DFT results

DFT (PBEsol) predicts that a neutral Ti monovacancy (V_Ti) in KLaTi2O6 (space group Amm2) (40-atom cell) (remark: doubtful: the moment doesn't fit the electron count, so bands are partly filled on this k-mesh) has a net spin magnetisation per cell of 3.778 μB and a largest local spin magnetic moment μ_spin of 0.718 μB.